Calculated properties

monoclinic Pb4Te4SeS (P2/m) was studied in r2SCAN+rVV10, where its electronic DOS in a window of about ±0.2 eV centered on the Fermi energy equals 0.567 states/eV per atom.
Pd (Fm-3m) (+1.5% biaxial strain in the (111) plane, other dimensions held) was studied in rMS-RPBEl, where its electronic DOS in a window of about ±0.2 eV centered on the Fermi energy equals 2.190 states/eV per atom, its ⟨v_F⟩ equals 2.925 10⁵ m/s, its unscreened plasma energy averaged over polarisation directions equals 7.199 eV, its intraband plasma energy for polarisation parallel to the basal plane equals 7.105 eV, its unscreened plasma frequency along c equals 7.383 eV and its bulk resistivity × MFP, directional mean equals 4.438 10⁻¹⁶ Ω m². Measurements on unstrained Pd (Fm-3m) find a plasma energy of 5.67 eV (from infrared Drude fit, optical) and a plasma energy of 6.5 eV (crystalline, Drude range up to 0.16 eV, damping 0.16 eV, optical).